formula  space group  system  theory  remark  result
Ta4Rh  I4/m  +3% biaxial strain in the (001) plane  DFT (r2SCAN)  -  density of states N(E) averaged over approximately EF ± 0.2 eV 0.840 states/eV per atom; energy relative to the unstrained structure 26.25 meV per atom; average in-plane stress (tensile positive) 6.856 GPa
BaSrMn4O8  P-31m  -  DFT-PBEsol  -  average volume per atom 14.6 A^3/atom
tetragonal MgAl3  I4/mmm, #139  in the VAl3 lattice  SCAN  -  density of states N(E) averaged over approximately EF ± 0.2 eV 0.326 states/eV per atom; average electron speed at the Fermi level 13.18 10⁵ m/s
orthorhombic CoCu2O3  Cmmm, #65  -  DFT-PBEsol  not the ground state  net spin moment 0.49 μ_B/atom